* magnesium oxide, B–Li complex (B_{Mg}–Li_{Mg}), charge +1, spin 1/2, about Cs symmetry, nucleus: B with 3 O at 1.39 to 1.42 Å, 2 Mg at 2.41 Å and 1 Li at 2.44 Å, part of the defect, 2.79 Å from the atom with the most spin: HSE06 (remark: HSE06, which gave the structure, may spread the hole too far; in a test radical the isotropic part was over 25% off the all-electron value) isotropic ¹¹B hyperfine coupling a -0.10 MHz, axial ¹¹B hyperfine coupling b (A∥ = a + 2b) 0.89 MHz